Simulation summary

ScTaGe (space group P4/nmm)
functional: r2SCAN+rVV10
crystal density: 8.80 g/cm³
energy above the convex hull of competing phases: -1 meV/atom
E_coh: 6.22 eV atom⁻¹
total DOS at the Fermi energy: 0.44 per eV per atom

Cd2GeSiP4 (space group I-4)
functional: r²SCAN
crystal density: 4.28 g/cm³
energy above the convex hull of competing phases: -1 meV/atom
E_coh: 3.26 eV atom⁻¹

CeBa6O8 (space group Fm-3m)
functional: r²SCAN
E_form: -2.97 eV atom⁻¹

Ca3SrO4 (space group Cmmm), temperature: 300, grain: 20
functional: Boltzmann equation in the hybrid HSE06
HSE06-BTE ⟨κl⟩ at 300 K: 9.15 W/m-K
HSE06-BTE phonon thermal conductivity at 300 K, minimised over all directions: 8.21 W/m-K
lattice thermal conductivity anisotropy ratio κ_max/κ_min at 300 K (BTE, HSE06): 1.23
mean ratio of phonon linewidth to phonon frequency at 300 K from the Boltzmann equation with HSE06 force constants: 2.38 %
HSE06 BTE fraction of phonon thermal conductivity arising from intermode tunneling at 300 K: 3.85 %
HSE06 mean lattice thermal conductivity κ_lat at 300 K including boundary scattering in 20 nm grains: 3.62 W/m-K

Pd3YS4 (space group Pm-3n)
functional: phonons alone in r2SCAN, at 300 K
r2SCAN electron mean free path at 300 K, including any spin-orbit correction: 4.1 nm
resistivity due to electron-phonon scattering at 300 K: 92.17 μΩ·cm

Al2Ca3Si3O12 (space group Ia-3d), temperature: 300
functional: Boltzmann equation in PET-MAD, on a structure that the potential relaxed and DFT didn't
ratio of coherences' conductivity κC to total lattice thermal conductivity at 300 K (Boltzmann equation, machine-learned force field): 12.96 %
four-phonon scattering fraction for heat-carrying phonons at 300 K (BTE, MLIP): 3.3 %
cutoff MFP giving half of the total lattice thermal conductivity at 300 K by the BTE with a machine-learned force field: 65.3 nm
κ_lat (a axis, 300 K, MLIP-BTE): 10.05 W/m-K
κph,b (300 K, MLIP + BTE): 10.05 W/m-K
lattice thermal conductivity along the c axis at 300 K (BTE, MLIP): 10.05 W/m-K
experimental value: thermal conductivity = 5.31 W/(m K) (grossularite, polycrystal, 293 K, natural aggregate, density 3.49 g/cm3), thermal conductivity = 5.644 W/(m K) (grossular)

BiScCa (space group P4/nmm)
functional: r²SCAN
bulk modulus: 46 GPa

VNbO4 (space group C2/m)
functional: r2SCAN+U, with HSE06's ε∞
static k value: 16.0